{"compound": "GdYBr₆", "system": "2D slab, +1% biaxial strain in its plane", "method": "HSE06", "ionization potential [eV]": 8.45}
{"compound": "Zr2TiSe6", "system": "sheet", "method": "PBE", "ionization potential [eV]": 5.53}
{"compound": "BiSbSe₃", "system": "2D slab, +1.2% biaxial strain in its plane", "method": "PBE0@PBE", "ionization potential [eV]": 6.17}
{"compound": "PdPtSe₂S₂", "system": "2D slab, +0.75% uniaxial strain along a shortest lattice vector", "method": "SCAN", "ionization potential [eV]": 5.54}
{"compound": "germanium selenide", "system": "2D slab", "method": "PBE", "ionization potential [eV]": 4.50}
{"compound": "ordered Mg₀.₅Cd₀.₅Cl₂", "system": "2D slab", "method": "HSE06", "ionization potential [eV]": 8.87}
{"compound": "CdBr2", "system": "sheet", "method": "PBE", "ionization potential [eV]": 7.31}
{"compound": "WSTe", "system": "2D slab, -1% biaxial strain in its plane", "method": "PBE0@PBE", "remark": "doubtful", "ionization potential [eV]": 4.97}
{"compound": "ordered SnS₁.₂₅Se₀.₇₅", "system": "2D slab", "method": "PBEsol+D3", "remark": "doubtful", "ionization potential [eV]": 6.15}
{"compound": "hafnium disulfide", "system": "2D slab", "method": "PBE", "ionization potential [eV]": 6.47}
{"compound": "WMoS3Te", "system": "sheet", "method": "r2SCAN+SOC", "remark": "doubtful", "ionization potential [eV]": 6.01}
{"compound": "tin diselenide", "system": "2D slab", "method": "HSE03", "ionization potential [eV]": 6.39}
{"compound": "CrSnTe₃", "system": "2D slab", "method": "MS2", "ionization potential [eV]": 4.96}
{"compound": "MoSSe", "system": "2D slab", "method": "PW91", "remark": "doubtful", "ionization potential [eV]": 5.32}
{"compound": "ordered GaSe₀.₅S₀.₅", "system": "2D slab, +1% uniaxial strain along a shortest lattice vector", "method": "PW91", "remark": "doubtful", "ionization potential [eV]": 5.93}
{"compound": "ZrSnS2Se2", "system": "sheet, +1.5% biaxial strain in its plane", "method": "HSE06", "remark": "doubtful", "ionization potential [eV]": 6.55}